First-principles data

Calculations on TiCp2 adsorbed on Si-terminated C49-TiSi2(021) (axes a < c < b) with rev-vdW-DF2 (remark: the surface itself rearranges) yield a net charge of the adsorbed species by Bader analysis of 0.48 e, an adsorbate-induced work function change, one adsorbate per 1.9 nm² of -0.84 eV and a top harmonic vibrational frequency of the adsorbed species of 3161 cm⁻¹.